Calculated properties

Task: estimate the r²SCAN+U result for UNiBi2O8 (space group Cmmm).
Answer: quadrupole coupling size (Ni) 28.8 MHz and highest NQR line (Ni) 14.7 MHz

Task: estimate the r2SCAN result for SnEu2 (space group P63/mmc).
Answer: net moment 4.68 μB per atom

Q: What does r²SCAN+SOC give for BeP2O6 (beryllium metaphosphate) (space group P21/c)?
A: The valence spin splitting is 0.00 meV, the valence spin splitting coefficient α is 0.00 eV Å, the conduction spin splitting is 0.00 meV and the conduction spin splitting coefficient α is 0.00 eV Å.

Task: estimate the r2SCAN result for Zn3Mg (space group Pmmn).
Answer: states at the Fermi level per eV per atom of its element (Zn 3d) 0.005

Q: What does r2SCAN give for CoFe5 (space group P-1)?
A: The site moments (Co) is 1.98 μB.

Task: estimate the r2SCAN result for Hg2InAlCl4 (space group Cm).
Answer: r2SCAN gap without the coupling 0.99 eV

Task: estimate the r2SCAN result for Pd3RuAs2 (space group Ibam).
Answer: reflectance (450 nm) 49 %, reflectance (550 nm) 52 %, reflectance (633 nm) 56 % and reflectance (650 nm) 57 %

Task: estimate the r2SCAN result for Au3YF12 (space group R-3c).
Answer: electron mass (in the ab plane) 4.1 m_e and electron mass (along c) 4.5 m_e

Q: What does HSE06 give for In2Se3 (space group R-3)?
A: The computed least direct gap is 0.60 eV, the computed band gap with spin-orbit coupling is 0.39 eV and the computed least direct gap with spin-orbit coupling is 0.46 eV.
Experiment gives In2Se3 (phase not stated) a smallest direct gap of 1.42 eV (direct) and a band gap of 1.3 eV (indirect, bulk).

Q: What does r²SCAN+rVV10 give for Tl2Po5 (space group C2/m)?
A: The interband ε2 (3 eV) is 12 and the interband ε2 (5 eV) is 4.8.

Task: estimate the r2SCAN result for CaHfO3 (calcium hafnate) (space group P4mm).
Answer: hydrostatic bulk modulus 140 GPa

Task: estimate the r2SCAN result for Y4C2BiSb (space group P-6m2).
Answer: nearest neighbours (Y–C) 2.50 Å, nearest neighbours (Y–Sb) 3.20 Å and nearest neighbours (Y–Bi) 3.33 Å

Task: estimate the r2SCAN result for AmNaCs2F6 (space group Fm-3m).
Answer: electrons per atom (filled shells, Cs 5p) 5.9, band centre from the valence band top (filled shells, Cs 5p) -8.40 eV, electrons per atom (filled shells, Am 6d) 1.0, band centre from the valence band top (filled shells, Am 6d) -5.54 eV, electrons per atom (filled shells, Am 5f) 6.2 and band centre from the valence band top (filled shells, Am 5f) -0.51 eV

Task: estimate the r2SCAN result for PtMoV2 (space group P4/mmm).
Answer: energy of formation -0.31 eV per atom

Q: What does r²SCAN+rVV10 give for MgAg2P2S6 (space group C2/c)?
A: The elastic constant (C44) is 7.1 GPa, the elastic constant (C55) is 8.3 GPa, the elastic constant (C66) is 32.7 GPa, the elastic constant (C15) is -0.6 GPa, the elastic constant (C25) is 0.0 GPa and the elastic constant (C35) is 1.0 GPa.

Task: estimate the r²SCAN+U result for VZnMg14O16 (space group P4/mmm).
Answer: mean Bader basin volume (Mg) 4.5 Å³, mean Bader basin volume (Zn) 8.5 Å³, mean Bader basin volume (V) 9.3 Å³ and mean Bader basin volume (O) 13.7 Å³

Q: What does r2SCAN give for Ag2BrF2 (space group Immm)?
A: The interband ε2 (3 eV) is 0.13 and the interband ε2 (5 eV) is 1.2.

Task: estimate the r2SCAN result for ZnPbRb2O4 (space group I-4).
Answer: distance to the next valence band 0.43 eV

Q: What does r2SCAN give for Y2Ni2Rh5Zn (space group P4/mbm)?
A: The volume is 15.6 Å³ per atom.

Q: What does r2SCAN give for Ti3Bi (space group P21/m)?
A: The elastic constant (C44) is 28.4 GPa, the elastic constant (C55) is 39.8 GPa, the elastic constant (C66) is 65.5 GPa, the elastic constant (C15) is 22.5 GPa, the elastic constant (C25) is -18.0 GPa and the elastic constant (C35) is -6.3 GPa.

Task: estimate the r2SCAN result for Hf2AgN (space group Cmcm).
Answer: shear modulus 76.5 GPa, Young's modulus 198 GPa, Poisson ratio 0.29, density 12.7 g/cm³, hydrostatic bulk modulus 158 GPa and universal anisotropy index 1.4

Q: What does r²SCAN+U give for K2Sr3Mn2P6O21 (space group P21)?
A: The computed least direct gap is 4.49 eV.

Q: What does r²SCAN+rVV10 give for NaC6O2Br4 (space group P21/c)?
A: The energy above hull is 324 meV/atom, the cohesive energy is 4.81 eV/atom and the density is 3.26 g/cm³.

Task: estimate the r2SCAN result for Al2PtRu (space group Fm-3m).
Answer: volume 13.6 Å³ per atom

Q: What does r2SCAN give for NiCr3V4 (space group Pmmm)?
A: The reflectance (450 nm) is 59 %, the reflectance (550 nm) is 54 %, the reflectance (633 nm) is 52 % and the reflectance (650 nm) is 51 %.

Task: estimate the r2SCAN result for Zr8Mg (space group I4/mmm).
Answer: mean Bader basin volume (Mg) 7.5 Å³ and mean Bader basin volume (Zr) 25.0 Å³

Q: What does r²SCAN+rVV10 give for ScFr2Te3 (space group Cmcm)?
A: The daylight through a 10 nm film is 84 %, the width of hyperbolic range is 1.46 eV and the mean interband ε2 from 800 to 2500 nm is 0.14.

Task: estimate the r2SCAN result for ReTmBa2O6 (space group Fm-3m).
Answer: interband ε2 (0.5 eV) 0.78, interband ε2 (0.75 eV) 0.19, interband ε2 (1 eV) 0.05, interband ε2 (1.25 eV) 0.00, interband ε2 (1.5 eV) 0.00 and interband ε2 (2 eV) 0.00

Task: estimate the r2SCAN result for Ca4AgAl3 (space group Pmm2).
Answer: interband ε2 (3 eV) 4.1 and interband ε2 (5 eV) 4.8

Task: estimate the r2SCAN result for YNi2Ga5 (space group Immm).
Answer: states at the Fermi level per eV per atom of its element (Y 4d) 0.40, states at the Fermi level per eV per atom of its element (Ni 3d) 0.32, states at the Fermi level per eV per atom of its element (Ga 4s) 0.035 and states at the Fermi level per eV per atom of its element (Ga 4p) 0.18

Task: estimate the r2SCAN result for IrRhLa2 (space group Amm2).
Answer: reflectance (450 nm) 57 %, reflectance (550 nm) 60 %, reflectance (633 nm) 59 % and reflectance (650 nm) 59 %

Task: estimate the r2SCAN result for PtIrTi6 (space group Pm-3).
Answer: states at the Fermi level per eV per atom of its element (Ti 3d) 0.78, states at the Fermi level per eV per atom of its element (Ir 5d) 0.24 and states at the Fermi level per eV per atom of its element (Pt 5d) 0.14